Computed values

an extra Ir atom in amorphous HfAl2O5, Fermi level at mid-gap
functional: r²SCAN+rVV10 on r²SCAN geometries
remark: not checked against measurements; a learned potential made the glass
stable charge state q: 1 e

Ga–O bond cleavage in the gallium silicate cluster model Ga(OH)2(H2O)–OSi(OH)3 by HF with H3O⁺ in aqueous solution, with 3 extra waters treated explicitly, 1 mol L⁻¹ preassembled etchant, metal first coordinates the incoming group
functional: LC-ωPBE-D3(BJ)/SMD//B3LYP-D4
remark: this method missed its lab check; includes the metal's uptake of water; the metal may hold too few waters; forms with a further bridge, which can be much lower, were left out
ΔG of the reactant complex vs. separated reactants (25 °C): -39.2 kJ mol⁻¹
Gibbs free energy of the first intermediate (bond intact, new non-water ligand on the metal) relative to the separated reactants at 25 °C: -60.8 kJ mol⁻¹
free energy of the hydrogen-transfer transition state TS2 with respect to the isolated reactants at 25 °C: -29.7 kJ mol⁻¹
ΔG(separated reactants → Int2) at 25 °C, with the bond still intact and a new ligand other than water on the metal: -37.4 kJ mol⁻¹

interstitial H in amorphous In-Sc-O with an In/Sc atomic ratio of 5/1, site-averaged value
functional: HSE06 hybrid DFT
remark: a learned potential made the glass; not checked against measurements; leaves out levels buried in the valence band, so may be too shallow; some of its traps are shallow in r2SCAN, and may ionise in a larger cell
filled Kohn-Sham defect level relative to the conduction band minimum, charge -1, as a hydroxyl beside two trapped electrons: -0.85 eV

a bilayer of GaSe-type GaInSe2 (Se-In-Ga-Se from the bottom) on GaSe-type GaInSe2 (Se-Ga-In-Se from the bottom) in AbbA BaaB stacking, sites lettered from the bottom, anions in capitals
functional: rev-vdW-DF2 with spin-orbit coupling
remark: not checked against measurements
E_VBM relative to the top-surface vacuum level, at k = Γ + 0.19(K − Γ): -5.665 eV
layer-projected weight of the valence band maximum (VBM) on layer 1 from the bottom: 50 %
layer-projected weight of the valence band maximum (VBM) on layer 2 from the bottom: 50 %
energy of the conduction band bottom at the zone centre with the top-side vacuum level set to zero: -4.716 eV
layer 1 contribution to the CBM (layers counted from the bottom): 50 %
layer 2 contribution to the CBM (layers counted from the bottom): 50 %

near-interface Si dangling bond with three Si back-bonds at HfO2/Si(001), 0.7 Å into the Si from interface 2, the lower (001) face of Si against HfO2, total charge 0, reaction: Si• + H2O → Si-OH + H
functional: HSE06 hybrid DFT
remark: one path at one site in one model; the bonds that change differ from those named; the released atom ends up bonded, not free; only one step of a longer route, starting from an intermediate; not checked against measurements
transition-state energy relative to the isolated neutral dangling bond and gas-phase H2O: -0.33 eV
EFS − E(DB⁰) − E(H2O, gas): -2.04 eV

alpha-Al2O3, arsenic replacing oxygen, net spin moment: 1 μB for charge +2, 0 μB for charge +1
functional: HISS
remark: one charge is never the lowest (negative U); such barriers missed their lab check, and real ones can be far lower
classical barrier to hole trapping by the defect in charge state +1, from configuration-coordinate curves: 1.10 eV
nonradiative hole capture barrier in the Marcus approximation, charge state +1 before capture: 0.73 eV

(101)-oriented alpha-cristobalite SiO2 with 4.9 Q3 Si-OH surface sites per nm², band of the Si-O stretch of OH bonded to Si (mixed with the bend of OH bonded to Si; motion of the slab's own bonds; 5 modes per cell) at the reacting site before the step Hf-O-H* + AlMe3 → Hf-O-AlMe2* + CH4 (earlier: HfCl4 binds at O-H and loses Cl as HCl, then H2O replaces the grafted group's Cl with OH, releasing HCl (three times)), cell area 1.6 nm²
functional: DFT (PBEsol)
avg. bond length (stretching bonds): 1.632 Å

reaction 2 Co(tmeda)Cl2(g) + SiCl4(g) + 4 H2(g) → Co2Si(s) + 2 tmeda(g) + 8 HCl(g), tmeda: tetramethylethylenediamine
functional: rev-vdW-DF2
remark: this method missed its lab check, putting depositions too far uphill
reaction energy from total electronic energies: 2.81 eV
reaction free energy ΔG(T = 200 °C, pi = 1 bar for each gas): 0.48 eV
reaction free energy ΔG(T = 300 °C, pi = 1 bar for each gas): 0.03 eV
reaction free energy ΔG(T = 400 °C, pi = 1 bar for each gas): -0.42 eV